Calculated properties

Calculations on Pb2TiCaO6 (#99) (ε_biax = +1.5% in the (001) plane) with PBEsol yield a hole mass (harmonic mean over directions) of 0.760 m_e, an energy relative to the unstrained cell of 1.925 meV/atom and a mean in-plane stress, positive in tension of 1.387 GPa.